## TaMn4Pt15 (P4/mmm)
r²SCAN results
closest Mn–Pt contact distance: 2.73 Å
nearest-neighbour spacing d(Pt–Pt): 2.76 Å
closest Ta–Pt contact distance: 2.77 Å

## DyCu2In (Fm-3m)
r²SCAN results
closest Cu–In contact distance: 2.85 Å
closest Dy–Cu contact distance: 2.85 Å

## Ba4InZn (P4/mmm, no. 123)
r2SCAN+rVV10 results
closest Ba–Zn contact distance: 3.50 Å
closest Ba–In contact distance: 3.59 Å

## O5OsRb3 (Cmcm, no. 63)
r²SCAN results
closest Os–O contact distance: 1.78 Å
closest Rb–O contact distance: 2.76 Å

## Cs3PuS8Tm3 (R-3m, no. 166)
r2SCAN+rVV10 results
closest Pu–S contact distance: 2.70 Å
closest Tm–S contact distance: 2.71 Å
closest Cs–S contact distance: 3.47 Å

## RbK2AlAs2 (Ibam)
r2SCAN+rVV10 results
closest Al–As contact distance: 2.54 Å
closest K–As contact distance: 3.24 Å
nearest-neighbour spacing d(Rb–Rb): 3.32 Å

## F6InNaSr (P-31c, no. 163)
r²SCAN results
closest In–F contact distance: 2.08 Å
closest Na–F contact distance: 2.27 Å
closest Sr–F contact distance: 2.44 Å

## BiPTe2Y4 (P2/m, no. 10)
r2SCAN+rVV10 results
closest Y–P contact distance: 2.82 Å
closest Y–Bi contact distance: 3.03 Å
closest Y–Te contact distance: 3.05 Å

## I4Tl2Zn (P21, no. 4)
r2SCAN+rVV10 results
closest Zn–I contact distance: 2.61 Å
closest Tl–I contact distance: 3.46 Å

## Ga5In4Sn2 (P2/m, no. 10)
r²SCAN results
nearest-neighbour spacing d(Ga–Ga): 2.61 Å
closest Ga–Sn contact distance: 2.79 Å
closest In–Ga contact distance: 2.84 Å

## AgCl8Li2Re (P2/m, no. 10)
r2SCAN+rVV10 results
closest Re–Cl contact distance: 2.34 Å
closest Ag–Cl contact distance: 2.40 Å
closest Li–Cl contact distance: 2.44 Å

## CaInMg2 (Pmmn, no. 59)
r²SCAN results
closest Mg–In contact distance: 3.03 Å
closest Ca–In contact distance: 3.32 Å

## C10H14O2 (P21, no. 4)
r2SCAN+rVV10 results
closest H–O contact distance: 0.98 Å
closest C–H contact distance: 1.08 Å
closest C–O contact distance: 1.36 Å
nearest-neighbour spacing d(C–C): 1.39 Å

## LaSe6Y3 (P21/m, no. 11)
r2SCAN+rVV10 results
closest Y–Se contact distance: 2.77 Å
closest La–Se contact distance: 3.05 Å

## AgRuY4 (F-43m, no. 216)
r²SCAN results
closest Y–Ru contact distance: 2.75 Å
nearest-neighbour spacing d(Ag–Ag): 3.08 Å
closest Y–Ag contact distance: 3.25 Å

## C4H10N10O8P2Zn3 (C2/c, no. 15)
r2SCAN+rVV10 results
closest N–H contact distance: 1.01 Å
closest C–N contact distance: 1.32 Å
closest P–O contact distance: 1.53 Å
closest Zn–O contact distance: 1.90 Å
closest Zn–N contact distance: 1.96 Å

## Ca2In3Sn3 (Pmmm, no. 47)
r²SCAN results
nearest-neighbour spacing d(In–In): 3.26 Å
closest Ca–Sn contact distance: 3.27 Å
closest In–Sn contact distance: 3.30 Å

## CuF8In2 (C2/m, no. 12)
r²SCAN results
closest Cu–F contact distance: 1.84 Å
closest In–F contact distance: 2.06 Å

## O9Rh2Se3 (P63/m, no. 176)
r²SCAN results
closest Se–O contact distance: 1.68 Å
closest Rh–O contact distance: 2.00 Å

## HoNa2PmS4 (P2/m, no. 10)
r²SCAN results
closest Ho–S contact distance: 2.74 Å
closest Pm–S contact distance: 2.81 Å
closest Na–S contact distance: 2.90 Å

## C16H16S8 (P21/c, no. 14)
r2SCAN+rVV10 results
closest C–H contact distance: 1.09 Å
nearest-neighbour spacing d(C–C): 1.22 Å
closest C–S contact distance: 1.65 Å

## C12H18N4 (P21/c)
r2SCAN+rVV10 results
closest C–H contact distance: 1.07 Å
closest C–N contact distance: 1.37 Å

## I6KNa2Sc (R3, no. 146)
r2SCAN+rVV10 results
closest Sc–I contact distance: 2.90 Å
closest Na–I contact distance: 3.10 Å
closest K–I contact distance: 3.37 Å

## In5Pd (Pmma, no. 51)
r²SCAN results
closest Pd–In contact distance: 2.68 Å

## C6H3N3O9 (P21, no. 4)
r2SCAN+rVV10 results
closest H–O contact distance: 1.00 Å
closest O–N contact distance: 1.22 Å
closest C–O contact distance: 1.30 Å
nearest-neighbour spacing d(C–C): 1.39 Å

## MnS4Ta (Pmn21, no. 31)
r2SCAN+rVV10 results
closest Mn–S contact distance: 2.33 Å
closest Ta–S contact distance: 2.46 Å

## CuRh2Zr3 (Cmmm, no. 65)
r²SCAN results
closest Zr–Cu contact distance: 2.82 Å
closest Zr–Rh contact distance: 2.82 Å

## AuBa2GaP (P21/m, no. 11)
r2SCAN+rVV10 results
closest Ga–P contact distance: 2.39 Å
closest Au–Ga contact distance: 2.58 Å
closest Ba–Ga contact distance: 3.21 Å
closest Ba–P contact distance: 3.23 Å

## La4BBrCl4 (C2/m)
r2SCAN+rVV10 results
closest La–B contact distance: 2.68 Å
closest La–Cl contact distance: 2.89 Å
closest La–Br contact distance: 3.16 Å

## InIrRhTi (I-4m2, no. 119)
r²SCAN results
closest Rh–In contact distance: 2.74 Å
closest Ti–Ir contact distance: 2.74 Å
closest Ti–Rh contact distance: 2.74 Å

## KLiO7P2Zn (Pmc21, no. 26)
r²SCAN results
closest P–O contact distance: 1.50 Å
closest Li–O contact distance: 1.90 Å
closest Zn–O contact distance: 1.93 Å
closest K–O contact distance: 2.79 Å

## ErAu4 (I4/m)
r²SCAN results
nearest-neighbour spacing d(Au–Au): 2.97 Å
closest Er–Au contact distance: 2.98 Å